First-principles data

According to DFT (r2SCAN), B6TaTi2 (P6/mmm) has a volume of 8.7 Å³/atom. At the r2SCAN+rVV10 level, Be2MgTe5Zn2 (Pc) shows a volume of 26.6 Å³/atom. At the DFT (r2SCAN) level, Cu2FO2Rh (P2/m) shows a volume of 12.3 Å³/atom. At the DFT (r2SCAN) level, Ag3Co3Y (P4/nmm) shows a volume of 16.3 Å³/atom.